We ran a mean-field microkinetic model on r2SCAN+rVV10//rev-vdW-DF2 (worse than guessing on published processes) on thermal ALD of Rh on Rh(211) from Rh(cod)Cp, then N2H4 (doses: 10 Pa for 2 s then 100 Pa for 10 s, with 5 s purges, cod: 1,5-cyclooctadiene) (remark: this model missed its lab check; every site acts as a step edge in the model; the precursor already loosens a ligand as it lands; the model has no sink for the precursor's carbon, so any that stays limits growth; no sign that the precursor is stable; the slab's lower magnetic state isn't used) and found that its atomic layer deposition window, upper temperature (scanned 50–400 °C) is 400 °C.
When the Ir(acac)(CO)<sub>2</sub>/H<sub>2</sub>O thermal ALD process for Ir on Ir(211) (doses: 10 Pa for 2 s then 100 Pa for 10 s, with 5 s purges, acac: acetylacetonate) is calculated with a mean-field microkinetic model on r2SCAN+rVV10//rev-vdW-DF2 (worse than guessing on published processes) (remark: this model missed its lab check; every site acts as a step edge in the model; the precursor already loosens a ligand as it lands; the model has no sink for the precursor's carbon, so any that stays limits growth; no sign that the precursor is stable), the atomic layer deposition window, upper temperature (scanned 50–400 °C) is 400 °C.